pristine Ru(0001), reaction Ru(dmbd)(CO)3 → C9H9O3Ru* + H* (by C-H scission; Ru(dmbd)(CO)3 = tricarbonyl(2,3-dimethylbutadiene)ruthenium) at a full inhibitor layer of (dimethylamino)trimethylsilane (bound by SiMe3(NMe2) → SiC5H14N* + ½ H2; 1.9 per nm²), 1.57 nm² cell, gas at 10 Pa by transition-state theory on r2SCAN+rVV10 (remark: not checked against measurements; the inhibitors move aside, over an unknown barrier; with estimated vibrations) => Arrhenius activation energy referenced to the adsorbed state at 250 °C 1.08 eV, log10 of the prefactor of the reaction from the adsorbed state in s⁻¹ at 250 °C 11.7, log10 of the rate constant from the adsorbed state in s⁻¹ at 250 °C 1.3, log10(k_−1/s⁻¹) for the reverse step at 250 °C 4.0, log10 of the reaction probability per impingement at T = 250 °C -12.8
Si(110), with one H on each top Si atom, reaction Si-H* + PH2(tBu) → Si-PH(tBu)* + H2 (PH2(tBu) = (tert-butyl)phosphine), 1.25 nm² cell, gas at 10 Pa by transition-state theory on optB88-vdW//r2SCAN+rVV10 (remark: r2SCAN+rVV10 missed its lab check on sticking probabilities; with estimated vibrations) => Arrhenius activation energy referenced to the adsorbed state at 250 °C 1.90 eV, log10 of the rate constant from the adsorbed state in s⁻¹ at 250 °C -6.3, log10(k_−1/s⁻¹) for the reverse step at 250 °C -5.5, log10 of the reaction probability per impingement at T = 250 °C -19.2
a-SiO₂ with an OH site density of 4.1 sites/nm², reaction O-H* + Hf(NMe2)4 → O-Hf(NMe2)3* + HNMe2 (Hf(NMe2)4 = tetrakis(dimethylamido)hafnium) at a full inhibitor layer of butanoic acid (bound by nPrCOOH + OH* → C4H7O2* + H2O; 3.4 per nm²), 1.45 nm² cell, gas at 10 Pa by transition-state theory on HSE06-D3(BJ)//r2SCAN+rVV10 (remark: not checked against measurements; an unconfirmed saddle; one patch of a glass that a learned potential made; the slab has a lower form; with estimated vibrations) => Arrhenius activation energy referenced to the adsorbed state at 250 °C 1.40 eV, log10 of the rate constant from the adsorbed state in s⁻¹ at 250 °C -3.4, log10(k_−1/s⁻¹) for the reverse step at 250 °C 4.0, log10 of the reaction probability per impingement at T = 250 °C -15.5
a-HfO₂ with an OH site density of 6.7 sites/nm², reaction O-H* + Hf(NMe2)4 → O-Hf(NMe2)3* + HNMe2 (Hf(NMe2)4 = tetrakis(dimethylamido)hafnium) at a full inhibitor layer of methoxytrimethylsilane (bound by SiMe3(OMe) + H* → SiC3H9* + CH4O; 2.5 per nm²), 1.19 nm² cell, gas at 10 Pa by transition-state theory on ωB97M-V//r2SCAN+rVV10 (remark: not checked against measurements; a surface atom is drawn up, over an unknown barrier; one patch of a glass that a learned potential made; the top may be a constrained point on the way into the layer; with estimated vibrations) => Arrhenius activation energy referenced to the adsorbed state at 250 °C 1.62 eV, log10 of the rate constant from the adsorbed state in s⁻¹ at 250 °C -5.8, log10(k_−1/s⁻¹) for the reverse step at 250 °C 4.1, log10 of the reaction probability per impingement at T = 250 °C -15.9
a-MoO₃ with 4.1 OH/nm² (Mo native oxide model), reaction O-H* + HfCl4 → O-HfCl3* + HCl at a full inhibitor layer of aniline (bound by aniline + OH* → C6H6N* + H2O; 2.7 per nm²), less one molecule per cell,, 1.46 nm² cell, gas at 10 Pa by transition-state theory on HSE06-D3(BJ)//r2SCAN+rVV10 (remark: not checked against measurements; from a constrained structure, not a true saddle; one patch of a glass that a learned potential made; with estimated vibrations) => Arrhenius activation energy referenced to the adsorbed state at 250 °C 0.50 eV, log10 of the rate constant from the adsorbed state in s⁻¹ at 250 °C 8.3, log10 of the reaction probability per impingement at T = 250 °C 0.0
amorphous Si3N4 with 4.3 NH2 and 4.3 NH per nm², reaction CHO2* + H2 → HCOOH + H* at a full inhibitor layer of HCOOH (bound by HCOOH + NH2* → CHO2* + NH3; 4.3 per nm²), 1.16 nm² cell, gas at 10 Pa by transition-state theory on HSE06-D3(BJ)//r2SCAN+rVV10 (remark: r2SCAN+rVV10 missed its lab check on layers' densities and losses; its edge-sharing tetrahedra may be unusually reactive; one patch of a glass that a learned potential made; the slab has a lower form) => Arrhenius activation energy referenced to the adsorbed state at 250 °C 1.98 eV, log10 of the rate constant from the adsorbed state in s⁻¹ at 250 °C -8.6, log10(k_−1/s⁻¹) for the reverse step at 250 °C 2.3, log10 of the reaction probability per impingement at T = 250 °C -21.4
a-Al₂O₃ with an OH site density of 7.2 sites/nm², reaction O-[C3H9Si]* + MoCp2H2 → O-MoH(C5H5)2* + [C3H9Si]H (MoCp2H2 = bis(cyclopentadienyl)dihydridomolybdenum) at a full inhibitor layer of (dimethylamino)trimethylsilane (bound by SiMe3(NMe2) + H* → SiC3H9* + C2H7N; 2.7 per nm²), 1.11 nm² cell, gas at 10 Pa by transition-state theory on HSE06-D3(BJ)//r2SCAN+rVV10 (remark: not checked against measurements; from a constrained structure, not a true saddle; one patch of a glass that a learned potential made; the slab has a lower form; with estimated vibrations) => Arrhenius activation energy referenced to the adsorbed state at 250 °C 3.58 eV, log10 of the rate constant from the adsorbed state in s⁻¹ at 250 °C -22.3, log10(k_−1/s⁻¹) for the reverse step at 250 °C -4.1, log10 of the reaction probability per impingement at T = 250 °C -33.3
bare TiN(100), reaction [C4H9S]* + WF6 → F* + [C4H9S]WF5 at a full inhibitor layer of butanethiol (bound by BuSH → C4H9S* + ½ H2; 5.6 per nm²), less one molecule per cell,, 1.78 nm² cell, gas at 10 Pa by transition-state theory on rev-vdW-DF2//r2SCAN+rVV10 (remark: not checked against measurements; an unconfirmed saddle; the reference layer relaxed to a lower form; with estimated vibrations) => Arrhenius activation energy referenced to the adsorbed state at 400 °C 0.72 eV, log10 of the rate constant from the adsorbed state in s⁻¹ at 400 °C 5.4, log10 of the reaction probability per impingement at T = 400 °C -7.6
pristine W(110), reaction Mo(CO)6 → Mo(CO)5* + CO* at a full inhibitor layer of 1,2,4-triazole (bound by triazole → C2H3N3*; 2.7 per nm²), less one molecule per cell,, 1.48 nm² cell, gas at 10 Pa by transition-state theory on r2SCAN+rVV10 (remark: not checked against measurements; an unconfirmed saddle; with estimated vibrations) => Arrhenius activation energy referenced to the adsorbed state at 250 °C 0.70 eV, log10 of the prefactor of the reaction from the adsorbed state in s⁻¹ at 250 °C 13.1, log10 of the rate constant from the adsorbed state in s⁻¹ at 250 °C 6.3, log10(k_−1/s⁻¹) for the reverse step at 250 °C 11.8, log10 of forward reaction events per site per second at 250 °C, disregarding the reverse reaction 4.1
bare Cu(111), reaction Hf(OiPr)4 → C12H27HfO4* + H* (by C-H scission; Hf(OiPr)4 = tetraisopropoxohafnium) at a full inhibitor layer of butanethiol (bound by BuSH → C4H9S* + ½ H2; 6.1 per nm²), less one molecule per cell,, 1.48 nm² cell, gas at 10 Pa by transition-state theory on r2SCAN+rVV10 (remark: not checked against measurements; an unconfirmed saddle; with estimated vibrations) => Arrhenius activation energy referenced to the adsorbed state at 250 °C 1.93 eV, log10 of the prefactor of the reaction from the adsorbed state in s⁻¹ at 250 °C 11.9, log10 of the rate constant from the adsorbed state in s⁻¹ at 250 °C -6.7, log10 of the reaction probability per impingement at T = 250 °C -18.9
pristine Mo(110), reaction [C4H9S]* + HfCl4 → Cl* + [C4H9S]HfCl3 at a full inhibitor layer of butanethiol (bound by BuSH → C4H9S* + ½ H2; 5.9 per nm²), 1.54 nm² cell, gas at 10 Pa by transition-state theory on rev-vdW-DF2//r2SCAN+rVV10 (remark: not checked against measurements; from a constrained structure, not a true saddle; the top may be a constrained point on the way into the layer; with estimated vibrations) => Arrhenius activation energy referenced to the adsorbed state at 250 °C 3.32 eV, log10 of the rate constant from the adsorbed state in s⁻¹ at 250 °C -19.9, log10 of the reaction probability per impingement at T = 250 °C -34.7